r²SCAN+rVV10 predicts that TiHfN2 in P4/mmm, no. 123 has a DOS near E_F (about ±0.2 eV) of 0.404 states/eV per atom and a Fermi velocity averaged over the Fermi surface of 7.446 10⁵ m/s.
PBEsol gives ZnLa in Pm-3m, no. 221 (using the YZn cell parameters) a DOS near E_F (about ±0.2 eV) of 0.892 states/eV per atom, a Fermi velocity averaged over the Fermi surface of 5.175 10⁵ m/s, a VRH shear modulus G of 28.22 GPa, a Hill-averaged Young's modulus of 76.56 GPa, a single-crystal elastic constant C11 of 101.4 GPa and a single-crystal elastic constant C12 of 82.55 GPa.
PBEsol predicts that Al2Ba3Si2 in Immm, no. 71 ((010) in-plane biaxial strain of +2%) has a DOS near E_F (about ±0.2 eV) of 0.505 states/eV per atom, a strain-induced change in total energy of 5.595 meV atom⁻¹ and an average in-plane normal stress (+ tensile, − compressive) of 1.540 GPa.
PBE predicts that TiVI6 in P-31m (+0.5% uniaxial strain along [0001]) has a DOS near E_F (about ±0.2 eV) of 0.570 states/eV per atom, a spin polarization near the Fermi level of 54.38 % and a maximum site-projected spin moment of 2.065 μB.
PBEsol gives Ag4Cu3In3 in Amm2 a DOS near E_F (about ±0.2 eV) of 0.277 states/eV per atom.
r²SCAN gives Bi2SnCa in P4/mmm, no. 123 a DOS near E_F (about ±0.2 eV) of 0.496 states/eV per atom.
PBEsol gives InSc2 in P63/mmc, no. 194 ((11-20) in-plane biaxial strain of -0.5%) a DOS near E_F (about ±0.2 eV) of 1.342 states/eV per atom, a strain-induced change in total energy of 0.469 meV atom⁻¹ and an average in-plane normal stress (+ tensile, − compressive) of -0.688 GPa.
PBE gives AlAgCu2 in P2/m a DOS near E_F (about ±0.2 eV) of 0.294 states/eV per atom and a Fermi velocity averaged over the Fermi surface of 9.023 10⁵ m/s.
LDA predicts that PbSiSe3 in R3m, no. 160 has a DOS near E_F (about ±0.2 eV) of 0.247 states/eV per atom.
LAK gives Ti4ZrN5 in R-3m, no. 166 a DOS near E_F (about ±0.2 eV) of 0.420 states/eV per atom.
PBE gives α-CTa2 in P-3m1, no. 164 a DOS near E_F (about ±0.2 eV) of 0.237 states/eV per atom and a Fermi velocity averaged over the Fermi surface of 4.484 10⁵ m/s.
PBEsol predicts that TiZr2HfN4 in C2/m, no. 12 has a DOS near E_F (about ±0.2 eV) of 0.362 states/eV per atom.